Compound, Space group, System, Method, Zero phonon line (hole capture at charge 0) [eV], Relaxation energy (hole capture at charge 0) [eV], Mean phonon energy (hole capture at charge 0) [meV], Emission peak if radiative (hole capture at charge 0) [eV], Emission width at 300 K (hole capture at charge 0) [eV]
YVO4, Cmcm, V on Y's site, r2SCAN with HSE06 band edges, 2.75, 0.83, 89, 1.91, 0.66